First-principles data

Task: estimate the r²SCAN+rVV10 result for the reaction 2 PC6H6O3* → PC6H6O2* + PC6H5O3* + HO* at a full inhibitor layer of phenylphosphonic acid (bound by PhPO3H2 → PC6H6O3* + ½ H2; 4.5 per nm²) on clean TiN(100) surface (slab cell with a surface area of 1.78 nm²) (remark: other bonds change too).
Answer: Bader charge of the reacting Ti atom at the transition state 2.05 e, Bader charge of the reacting P atom at the transition state 1.99 e and Bader charge of the reacting O atom at the transition state -1.07 e